Calculated properties

Ta3Mo4, (001) film, about 11 Å thick ({100} on the underlying cubic axes), with W for the outermost Mo; MS-PBEl; work function φ: 4.11 eV
PuRu in Pm$\bar{3}$m, cubic, (110) face, film thickness 7.0 Å; LDA (remark: doubtful); work function φ: 3.44 eV
Pd$_{2}$In in Pnma, orthorhombic, (010) face, film thickness 10.4 Å; MS-B86bl; work function φ: 4.39 eV
AgInBi in Immm, orthorhombic, (100) face, film thickness 6.2 Å; r²SCAN; work function φ: 3.83 eV